Compound  Case  Functional  Remark  Activation energy relative to the separately adsorbed reactants [eV]
the reaction Al(C2H5)3* + CuCl* → Al(C2H5)3Cl* + Cu* on Al/Cu-terminated η2-CuAl(001) (axes b < c < a)  -  RPBE//rev-vdW-DF2  only an estimate, as no saddle converged  0.92
reaction Ir(CH2CHCHCH2)(Cp)* + O* → Ir(CH2CHCHCH2)* + cyclo[CH(O)CHCHCHCH]* on Ir(211)  -  RPBE//rev-vdW-DF2  the path may rise further; a lower minimum lies just before the saddle; only an estimate, as no saddle converged  2.29
reaction Co(tmeda)Cl* + Al(CH3)3Cl* → Co(tmeda)(CH3)Cl* + Al(CH3)2Cl* on Co(0001)  tmeda: tetramethylethylenediamine  RPBE//rev-vdW-DF2  a pose with a barely broken bond is lower; a bond is so stretched that an adsorbate may be little more than its pieces; the barrier may be far too high, as the path may not begin at the reactant's lowest pose; the path's real top is probably higher; only an estimate, as no saddle converged; a reactant or product has no intact minimum  1.28
the reaction Ni(tmeda)Cl2* + AlH2* → Ni(tmeda)Cl* + AlH2Cl* on Al-terminated Ni2Al3(10-11)  tmeda: tetramethylethylenediamine  rev-vdW-DF2  this method missed its lab check; a lower path, on which other bonds change too, may exist  0.59